Calculations on F at the O position in calcite-type gallium orthoborate with the study of a defect in HSE06 (with r2SCAN's lattice and size correction) yield a HSE06 dopant donor ionization energy E<sub>C</sub> − E<sub>D</sub> of 0.33 eV, a defect acceptor ionization energy E<sub>A</sub> − E<sub>V</sub> calculated with HSE06 of 5.92 eV and a HSE06-calculated depth ΔE of the deepest defect level from the closer of E<sub>c</sub> and E<sub>v</sub> of 0.33 eV.